Simulation summary

DFT-r2SCAN gives tetragonal strontium nickel ruthenium germanide SrNiRuGe2 (I-4m2) a lattice parameter along the a axis of 4.078 Å, a unit-cell parameter c of 11.17 Å, a density of 7.022 g/cc, a ⟨d_NN⟩ of 2.572 Å, a shortest Ru–neighbor distance in the first coordination shell of 2.400 Å and a maximum distance from Ru to its first-shell neighbors of 2.400 Å. DFT-HSE06 gives monoclinic ordered SrZr0.5Ti0.5O3 (C2/m) a lattice parameter along the a axis of 9.787 Å, a lattice parameter b of 5.662 Å, a unit-cell parameter c of 5.686 Å, a density of 5.304 g/cc, a ⟨d_NN⟩ of 2.090 Å and an angle β between the conventional lattice vectors a and c of 125.4 °.